Calculated properties

At the DFT-HSE06 level, NbPt2Ag in P4/mmm shows a density of states N(E) averaged over approximately E_F ± 0.2 eV of 0.565 states/eV per atom and an average electron speed at the Fermi level of 4.637 10⁵ m/s.